Computed values

| formula | space group | system | method | remark | result |
|---|---|---|---|---|---|
| InGaZnO4 with an amorphous structure | - | O atom (bonded to 3 In at 2.07 to 2.26 Å), pristine, quenched model 7 | HSE06 on r²SCAN geometries | such values missed their lab check; a learned potential made the glass | ¹⁷O quadrupolar coupling constant C_Q 5.71 MHz |
| surface-bound AlI4 on aluminum-terminated θ-CuAl2(001) | - | - | RPBE//rev-vdW-DF2 | the same calculation in rev-vdW-DF2 missed its lab check; an adsorbate has partly split; some starts fell apart, so it may be short-lived | formation energy relative to Al(s), HI(g) and H2(g) -5.02 eV |
| alpha-quartz SiO2 | P3221, #154 | substitutional Cr on the Si site, charge -2, spin 2, about C2 symmetry, nucleus: O with 1 Si at 1.55 Å and 1 Cr at 1.97 Å, 1.97 Å from the atom with the most spin, mean of 2 alike | r²SCAN on HSE06 geometries | - | nuclear quadrupole coupling constant of ¹⁷O -2.21 MHz; net spin within the atom's Voronoi cell 0.069 electrons |
| reactant complex for gas-phase oxidative addition of CH3OH to PtCl2(CO) to give PtH(CH3O)Cl2(CO) | - | singlet spin state | ωB97X-D3(BJ) | - | length of the O–H bond that is cleaved in the reaction 0.97 Å; MBO of the O–H bond that breaks in the reaction 0.92; Pt-O internuclear distance for the bond formed in going from reactants to products 2.09 Å; Mayer bond order (MBO) of the Pt–O bond created during the reaction 0.37; Pt-H internuclear distance for the bond formed in going from reactants to products 2.49 Å; Mayer bond order (MBO) of the Pt–H bond created during the reaction 0.00 |
| hydroxylated monoclinic ZrO2(-111), with 4.5 bridging OH per nm² | - | reaction O-H* + Ru(EtCp)2 → O-Ru(EtCp)* + EtCpH (Ru(EtCp)2 = bis(ethylcyclopentadienyl)ruthenium) at a full inhibitor layer of butylphosphonic acid (bound by BuPO3H2 + OH* → PC4H10O3* + H2O; 4.5 per nm²), less one molecule per cell,, 1.33 nm² cell, gas at 10 Pa | transition-state theory on r²SCAN+rVV10 | not checked against measurements; from a constrained structure, not a true saddle; the reference layer relaxed to a lower form; with estimated vibrations | log10 of the pre-exponential factor for the reaction from the adsorbed state in s⁻¹ at 250 °C 12.5; log10 of the first-order rate constant for reaction of the adsorbed species, in s⁻¹, at 250 °C -38.8 |
| hydrolysis of the B–F bond in [BF3–F]⁻ by H2O in aqueous solution | - | extra explicit H2O: 3, medium: pure water, mechanism: direct with no adduct | LC-ωPBE-D3(BJ)/SMD//B3LYP-D4 | this method missed its lab check; the change with temperature is unreliable | base-10 logarithm of the per-bond Eyring rate (s⁻¹) in neat water at 80 °C -9.0; base-10 logarithm of the per-bond Eyring rate (s⁻¹) in neat water at 160 °C -5.7 |
| cubic Sc2O3 | Ia-3 | C migration by the interstitial mechanism, path: the lowest for long-range travel, charge +4 | HSE | not checked against measurements | activation barrier for hopping 1.94 eV |
| second intermediate in the aqueous cleavage of the Si-O bond of SiH(OH)2-OSiH3 (a cluster model of hydrogen silsesquioxane) by water (helped by H3PO4) | - | 3 further explicit waters, etchant at 1 mol/L, associative path; at this point: adduct | B3LYP-D4/C-PCM | - | Si–O(leaving group) distance 1.812 Å |
| TS3 structure on the aqueous-phase pathway for Si–Ge scission of SiH(OH)2-GeH3 (a molecular model of SiGe) by the HF2⁻ anion | - | 3 further explicit waters, etchant at 1 mol/L, associative path; at this point: 3 H transfers | B3LYP-D4/C-PCM | - | Si–Ge(leaving group) distance 4.161 Å; imaginary frequency magnitude 1342 1/cm |
| SiH4(ads) → SiH3(ads) + H(ads) on Mo(110) at a Cl precoverage of 5.3 nm⁻² | - | cell cross-section 1.12 nm^2 | harmonic transition-state theory on r²SCAN+rVV10//rev-vdW-DF2 | the same calculation in rev-vdW-DF2 missed its lab check on clean surfaces' barriers; the layer rearranges into a higher form than its reference, and a lower one may exist | log10 of the reverse rate constant in s⁻¹ at 300 °C, per site at unit coverages 7.6; decadic logarithm of the reactive sticking coefficient at 300 °C in the absence of blocking by the layer 0.0 |
| CH3C(C)(CH3)NH2* fragmentation step giving CH3C(C)CH3* + NH2* on an Ir(111) slab | - | - | optB88-vdW//rev-vdW-DF2 | not checked against measurements | Δ_rE for separately adsorbed species -0.21 eV |
| interstitial O near the interface of amorphous HfO2 on amorphous InGaZnO4 | - | 0.5 Å into the amorphous HfO2 from interface 1, bonded to 1 O + 1 Zn at charge +2, bonded to 1 Hf + 1 In + 1 Zn at charge -2 | HISS | one site in one model; shallow levels aren't counted; includes a wider rearrangement of the stack; the defect moves or rebonds away from this site; a broken-symmetry spin state; its depth differs with its charge | thermodynamically stable charge state with E_F at the valence band maximum of amorphous InGaZnO4 2 e; stable charge state with the Fermi level at the conduction band minimum of a-InGaZnO4 -2 e |
| Ga in place of one Co atom 0.9 Å below the Co/Si-terminated CoSi(100) surface | - | Ga relaxes off the site | rev-vdW-DF2 | - | h_Ga above the clean-surface top atomic plane 0.85 Å; Ga off-centering distance 1.73 Å; shortest Ga–Si distance 2.48 Å; shortest Ga–Co distance 2.54 Å; atoms-in-molecules (AIM) charge of gallium 0.24 e; Δr_max (host atoms) 0.21 Å |
| the Cu adatom on Al-terminated C2/m CuAl(11-1) | - | top atoms shifted to the lowest form found in the cut's own cell, cell with β = 125° | r²SCAN | not checked against measurements; its lowest form is Cu on Al's site plus Al adatom; a lower form of the defect may exist; this form of the face wouldn't be stable in equilibrium | ΔE_f^eff vs. stoichiometric bulk at 300 °C 0.51 eV |
| clean In2O3(111) surface of the bixbyite phase | - | etch step HBr(g) → Br (on 3 In) + H (on 1 O) (HBr splitting its H-Br bond, starting over In and O), 1.78 nm^2 surface supercell | ωB97M-V//r²SCAN+rVV10 | not checked against measurements | energy of the product relative to the separated reactants -3.11 eV |
| Cl on O's site in amorphous Ga-Zn oxide (Ga:Zn = 1:2) | - | at an O site originally bonded to Ga at 1.85 Å, Zn at 1.97 Å, Zn at 2.02 Å, Zn at 2.12 Å, Fermi level at the conduction band minimum, against ½Cl2 and ½O2 | HSE06 (relaxed in HSE06) | a learned potential made the glass; not checked against measurements; one site in one model | formation energy of the defect in the +1 charge state 2.03 eV |
| clean tungsten (110) surface | - | (cyclopentadienyl)trimethoxohafnium adsorbed on a full inhibitor layer of (dimethylamino)trimethylsilane (bound by SiMe3(NMe2) → SiC5H14N* + ½ H2; 2.0 per nm²), less one molecule per cell,, simulation cell cross-section 1.48 nm² | transition-state theory on rev-vdW-DF2//r²SCAN+rVV10 | not checked against measurements; with estimated vibrations | Arrhenius E_a for molecular desorption at 250 °C 2.84 eV; log10 k_des (k_des in s⁻¹) for desorption of the intact molecule at 150 °C -9.5; log10 k_des (k_des in s⁻¹) for desorption of the intact molecule at 250 °C -3.0; log10 k_des (k_des in s⁻¹) for desorption of the intact molecule at 350 °C 1.4 |
| the gas-phase dissociative electron attachment e⁻ + P(SH)2 → P(SH) + SH⁻ | - | - | CCSD(T)//ωB97X-D3(BJ) | not checked against measurements; a ground state's spin is unsure | thermochemical threshold E_th(0 K) 0.44 eV |
| gas-phase reaction GeEt2 → GeHEt + C2H4 | - | - | ωB97M-V//PBE0-D3(BJ) | not checked against measurements | reaction enthalpy ΔH_r at T = 298 K 116.4 kJ/mol; reaction free energy at 298 K and 1 bar 71 kJ/mol; reaction free energy at 500 K and 1 bar 39 kJ/mol; reaction free energy at 700 K and 1 bar 7 kJ/mol |
| reaction Ru(acac)3* → Ru(CH3C(O)CHC(CH2)O)(acac)2* + H* on Ru(0001) precovered with 12.6 Si per nm² | - | 1.59 nm² cell, acac: acetylacetonate | rev-vdW-DF2 | this method missed its lab check on clean surfaces' barriers; the surface itself rearranges; an adsorbed state may be short-lived; the layer has a lower arrangement that the search missed; the barrier may be far too high, as the path may not begin at the reactant's lowest pose; the layer rearranges into a lower form than its reference; the search may have missed a lower arrangement of the layer; only an estimate, as no saddle converged | intrinsic activation energy of the surface step, from the adsorbed reactant 0.31 eV |
| the reaction SiH2I2* → SiH2I* + I* on Si-terminated Mo3Si(110) | - | - | RPBE//rev-vdW-DF2 | it probably has a faster way to split | intrinsic activation energy of the surface step, from the adsorbed reactant 0.19 eV; E_TS relative to the gas-phase reactant -0.72 eV |
| the gas-phase dissociation Zn(NHMe)2⁻ → Zn(NHMe)⁻ + NHMe | - | - | ωB97M-V//ωB97X-D3(BJ) | not checked against measurements; the ion is at best metastable | 0 K dissociation energy 1.76 eV |
| amorphous In-Ga-Zn-O (In:Ga:Zn = 3:1:2) | - | In atom (bonded to 6 O at 2.11 to 2.47 Å), pristine, quenched model 4 | r²SCAN | such values missed their lab check, which had only other elements; a learned potential made the glass | ¹¹⁵In quadrupole coupling C_Q (eQV_zz/h) 174 MHz; quadrupole asymmetry parameter η 0.65 |
| *CH3CNCH3 → *CH3NCCH2 + *H on the Al/Sc-terminated Al3Sc(111) facet | - | - | harmonic transition-state theory on optB88-vdW//rev-vdW-DF2 | the same calculation in rev-vdW-DF2 missed its lab check on barriers | log10(k_1/s⁻¹), forward step, T = 200 °C 5.1; log10(k_1/s⁻¹), forward step, T = 300 °C 6.4; log10(k_1/s⁻¹), forward step, T = 400 °C 7.4; log10 of the reverse rate constant in s⁻¹ at 300 °C, per site at unit coverages 5.7 |
| ZnTe | F-43m | Si on Zn's site | r²SCAN+rVV10 with HSE06 band edges | a charge may not be stable; spin-orbit coupling matters here, and is left out | transition level ε(0/2−) measured from the VBM 2.21 eV; transition level ε(0/2−) measured down from the CBM 0.11 eV |
| gaseous RuOCl2 | - | name: dichlorooxoruthenium | ωB97M-V without VV10//ωB97X-D3(BJ) | not checked against measurements; a ground state's spin is unsure | isotropic static electronic polarizability 10.4 Å^3 |
| WSi2 | I4/mmm | interstitial Mg | PBEsol on r²SCAN geometries | not checked against measurements; may not be converged with the cell's size; it pushes an atom of Si off its site | solution energy of Mg relative to bulk Mg 6.79 eV |
| all-amorphous HfO2-on-SiO2 stack | - | O vacancy (charge +2; 3.1 Å into the amorphous SiO2 from the interface; nearest its centre are O at 1.3 Å, O at 2.0 Å and Si at 2.2 Å) in a stack | PBEsol on HSE06 geometries | atoms' shifts narrowly missed their lab check; one small model of the interface; includes a wider rearrangement of the stack | defect-induced O 1s BE shift without final-state effects (one atom 2.7 Å from the defect center, higher signed value of the 2 site types there) 0.78 eV; defect-induced Si 2p BE shift in the initial-state approximation (one atom, 2.7 Å from the defect center) 0.42 eV; defect-induced O 1s BE shift in the initial-state approximation (one atom, 2.9 Å from the defect center) 0.38 eV; defect-induced Si 2p BE shift in the initial-state approximation (one atom, 3.0 Å from the defect center) 1.04 eV; defect-induced O 1s BE shift in the initial-state approximation (one atom, 3.1 Å from the defect center) 0.34 eV; defect-induced O 1s BE shift in the initial-state approximation (one atom, 3.3 Å from the defect center) 0.71 eV |
| gas-phase dissociative ionization e⁻ + CuCp(N2) → Cu(N2) + Cp⁺ + 2 e⁻ | - | - | ωB97M-V//ωB97X-D3(BJ) | not checked against measurements; a ligand is only loosely held, with no true bond | thermochemical threshold E_th(0 K) 11.63 eV |
| Al adatom on Rh(211) | - | - | rev-vdW-DF2 | - | net Bader charge of the adsorbate 1.36 e; work function change upon adsorption at one adsorbate per 1.07 nm² -0.12 eV; maximum harmonic vibrational wavenumber of the adsorbate 278 1/cm |
| gaseous SeCl(hmds) | - | hmds: bis(trimethylsilyl)amido | PBE0-D3(BJ) | - | R(Se-Cl), central atom-ligand 2.212 Å; R(Se-N), central atom-ligand 1.803 Å; partial charge on the central Se from IAO population analysis 0.43 e; q(Se) of the central atom from Bader analysis 0.68 e |
| amorphous In-Ga-Zn-O (In:Ga:Zn = 1:3:6) | - | O atom (of a hydroxyl; neighbours Zn at 2.04 Å (which has 5 O), Zn at 2.09 Å (4 O), In at 2.15 Å (6 O); H at 1.028 Å; 1.03 Å from the defect) at interstitial H (charge +1; as a hydroxyl; nearest metals Zn at 2.5 Å, Zn at 2.7 Å, In at 2.7 Å, Zn at 2.7 Å and Ga at 2.8 Å), broadened by 1 eV, energy scale aligned to the experimental peak of ZnO | LAK with a full core hole on r²SCAN geometries | such values missed their lab check; a learned potential made the glass; includes a lasting rearrangement of the glass | O K-edge absorption onset at a cross section of 0.25 Mb 533.20 eV; centre of gravity of the oxygen K-edge X-ray absorption spectrum over 528–548 eV 539.73 eV; X-ray energy at which the O K-edge absorption has its only peak 539.5 eV |